Calculations on Ta2P2TeSe [C2] with vdW-DF-C09 (remark: doubtful: it includes the strain energy of another functional's geometry) yield an energy of mixing ΔE_mix (reference states: TaPSe and TaPTe, both in space group Immm) of 29.22 meV per atom.